DFT results

formula  symmetry  functional  energy above the convex hull [meV/atom]  cohesive energy E_c [eV/atom]  crystal density [g/cm^3]
orthorhombic BaFeN3  #26  r²SCAN  109  4.64  4.45